DFT results

- wurtzite Al0.75Sc0.25N doped with 8.33% Y on the cation sites, (0001)-oriented film at +3% epitaxial strain, biaxial, one Al32Sc12Y4N48 special quasirandom structure, uniform switching through the hexagonal layered (h-BN-type) phase: r2SCAN+rVV10 switched charge density along c divided by two (P_s) 87.9 μC/cm2, anion switching displacement relative to the cations (mean) 0.843 Å, effective charge of an anion over its travel -3.12 e
- wurtzite AlN with Ga on 66.7% of the cation sites, stress-free, one quasi-random Ga32Al16N48 cell, uniform polarization reversal through the layered hexagonal structure: r2SCAN+rVV10 switched charge density along c divided by two (P_s) 135.2 μC/cm2, anion switching displacement relative to the cations (mean) 1.250 Å, effective charge of an anion over its travel -2.97 e
- layer-ordered wurtzite GaN with Sc on 25% of cation sites, filling one basal plane after the next adjacent one, zero stress, Ga36Sc12N48 supercell, homogeneous polarization switching via the layered hexagonal phase: r2SCAN switched charge density along c divided by two (P_s) 123.6 μC/cm2
- wurtzite GaN doped with 4.17% B on the cation sites, (0001)-oriented film at +3% epitaxial strain, biaxial, one Ga46B2N48 special quasirandom structure, uniform switching through the hexagonal layered (h-BN-type) phase: r2SCAN switched charge density along c divided by two (P_s) 125.5 μC/cm2